Simulation summary

Calculations on tetragonal Ti2Mo (P4/mmm, no. 123) with SCAN yield a density of states within about 0.2 eV of the Fermi level of 1.646 states/eV per atom.